DFT results

[r²SCAN+rVV10] amorphous TiO2 with 4.1 OH per nm², 3-hexyne adsorbed, 1.46 nm² cell (remark: one patch of a glass that a learned potential made): shortest distance from the molecule's C to the surface's H = 2.14 Å, net Bader charge of the adsorbed molecule = 0.05 e
[r²SCAN+rVV10] methylated amorphous SiO2 as a model for SiOCH, with 2.8 Si–CH3 nm⁻² and 1.4 OH nm⁻², bis(ethylcyclopentadienyl)ruthenium adsorbed on a full inhibitor layer of (dimethylamino)trimethylsilane (bound by SiMe3(NMe2) + H* → SiC3H9* + C2H7N; 0.7 per nm²), surface cell area 1.45 nm² (remark: one patch of a glass that a learned potential made; the slab may have a lower form): shortest distance from the molecule's C to the surface's H = 2.61 Å, height of the precursor's Ru above the undisturbed layer's top heavy atom = 0.3 Å, net Bader charge of the adsorbed molecule = 0.01 e
[r²SCAN+rVV10] amorphous Si3N4 with 4.3×10¹⁴ cm⁻² NH2 and 4.3×10¹⁴ cm⁻² NH, bis(ethylcyclopentadienyl)ruthenium adsorbed on a full inhibitor layer of HCOOH (bound by HCOOH + NH2* → CHO2* + NH3; 4.3 per nm²), less one molecule per cell,, surface cell area 1.16 nm² (remark: crowded by its periodic images; one patch of a glass that a learned potential made; the slab has a lower form): shortest distance from the molecule's C to the surface's H = 2.45 Å, height of the precursor's Ru above the undisturbed layer's top heavy atom = 1.8 Å, net Bader charge of the adsorbed molecule = 0.03 e